Calculated properties

| Compound | Symmetry | Functional | Remark | E_f [eV atom⁻¹] | lab value |
|---|---|---|---|---|---|
| monoclinic In₄Al₂N₃P₃ | Cm | SevenNet-l3i5 (machine-learned potential) | - | -0.19 | - |
| LaSc2SbO6 | R32 | GGA-PBE | - | -2.85 | - |
| orthorhombic HfZr₂Ni₃ | Amm2 | GGA-PBEsol | doubtful: it includes the strain energy of another functional's geometry | -0.47 | - |
| Al2GeSiO7 | Cm | revPBE | doubtful: it includes the strain energy of another functional's geometry | -2.35 | - |
| rhombohedral GST-124 (GeSb₂Te₄) | R3̄m | GGA-PBEsol | - | -0.01 | formation enthalpy = -79.14 kJ/mol, or -0.1172 eV/atom (layered tetradymite-like, 298 K, silver-saturated, extrapolated from 455-505 K, EMF of galvanic cells) |
| monoclinic GaSi₁₁ | Cm | GGA-PBEsol | - | 0.18 | - |
| orthorhombic GaB₃N₃Sb | Pmm2 | vdW-DF-C09 | - | -0.26 | - |
| Dy2V3Ir | P63/mmc | GGA-PBE | - | -0.14 | - |